{"compound": "tetragonal RbKTiCl₆", "space_group": "I-4", "system": "at the lattice parameters of RbKZrCl₆", "method": "DFT-HSE06", "remark": "doubtful", "hole effective mass (harmonic mean over directions) [m_0]": 2.630}
{"compound": "rhombohedral BaGa₂GeO₆", "space_group": "R-3", "method": "SCAN+rVV10", "remark": "doubtful", "hole effective mass (harmonic mean over directions) [m_0]": 1.828}
{"compound": "tetragonal AgAlTiSe₄", "space_group": "I-4", "method": "DFT-PBEsol", "remark": "doubtful", "hole effective mass (harmonic mean over directions) [m_0]": 1.077}
{"compound": "trigonal Ca₃Mg₆BiSb₂As₃", "space_group": "P31m", "method": "BEEF-vdW", "hole effective mass (harmonic mean over directions) [m_0]": 0.240}